First-principles data

| crystal | case | functional | remark | result |
|---|---|---|---|---|
| Mo(PF$_3$)$_2$ on Si-terminated hexagonal MoSi$_2$(10$\bar{1}$1) | - | rev-vdW-DF2 | this method missed its lab check | ΔE$_{form}$ (ref. Mo(s), HF(g), PH$_3$(g), H$_2$(g)) -4.53 eV |
| fluorine incorporated in place of oxygen in an amorphous Ga-Zn-O network (Ga-to-Zn ratio of 1 to 2) | at an O site with original bond lengths of 1.86 and 1.87 Å (Ga–O) and 2.00 Å (Zn–O), E$_F$ at the CBM, relative to ½F$_2$ and ½O$_2$ | r²SCAN | a learned potential made the glass; not checked against measurements; one site in one model; in a larger cell the conduction band may take its electrons; includes a lasting rearrangement of the glass | defect formation energy E^f[X^q] for q = -1 0.72 eV |
| fluorine interstitial in low-density a-InGaZnO$_4$ with a density of 5.53 g cm⁻³ | at a site where it rests at charge -1 as a fluoride ion, with F bonded to Zn at 1.99 Å, In at 2.22 Å, Zn at 2.25 Å, In at 2.52 Å, Fermi level at the conduction band minimum, against ½F2 | r²SCAN | a learned potential made the glass; not checked against measurements; one site in one model | defect formation energy E^f[X^q] for q = -1 -3.36 eV |
| Ir(Me-amd) adsorbed on Al/Ir-terminated IrAl(110) | Me-amd: N,N'-dimethylacetamidinate | r2SCAN+rVV10//rev-vdW-DF2 | the same calculation in rev-vdW-DF2 missed its lab check | ΔE$_{form}$ (ref. Ir(s), CH$_4$(g), NH$_3$(g), H$_2$(g)) 5.15 eV |